| Crystal | Space group | Case | Theory | Formation energy [eV atom⁻¹] | expt. |
|---|---|---|---|---|---|
| rock-salt GaAs | Fm-3m | - | RPA@r2SCAN | -0.04 | GaAs (F-43m): formation enthalpy = -17 kcal/mol (298 K) |
| Hf3 P4 | C2/m | - | PBEsol | -1.02 | - |
| Hf1 N1 | P6₃/mmc | P63/mmc starting geometry | PBEsol | -1.92 | Hf1 N1 (Fm-3m): formation enthalpy = -373.6 kJ/mol (298.15 K) |
| O6 Sc3 Y1 | R3̄ | - | LDA | -3.84 | - |